Simulation summary

formula & case & functional & remark & result \\
\hline
free-standing (101) slab of polar orthorhombic (Pca21) HfO₂ with 8 cation layers & c as the polar axis, uptake of 3 NH₃ per surface in a 36 Å² cell & r²SCAN+rVV10 & not checked against measurements; it may have no barrier to the lower form; some molecules are loosely bound and turn easily; sensitive to the arrangement of H; only metastable; the k-mesh can miss a band edge & electron affinity (from the bulk band edge, polarization's positive face) -0.72 eV; electron affinity (from the bulk band edge, polarization's negative face) 1.78 eV \\
substrate-free ZrO₂ film 6 cation layers thick, cut parallel to the (100) plane of the monoclinic P21/c crystal & after adsorption of 1 NH₃ per 28 Å² on each of the two surfaces & r²SCAN+rVV10 & not checked against measurements; sensitive to the arrangement of H; the k-mesh can miss a band edge & electron affinity (from the bulk band edge, mean of both faces) 1.69 eV \\
substrate-free Hf₀.₅Zr₀.₅O₂ film 6 cation layers thick, cut parallel to the (100) plane of the monoclinic P21/c crystal & Hf and Zr on alternate atomic planes, top and bottom surfaces each with 1 × (2 F in place of one O) per 27 Å² cell & HSE06 on r²SCAN+rVV10 geometries & not checked against measurements; the k-mesh can miss a band edge & electron affinity (from the bulk band edge, face with the higher vacuum level) 4.56 eV; electron affinity (from the bulk band edge, face with the lower vacuum level) 4.44 eV \\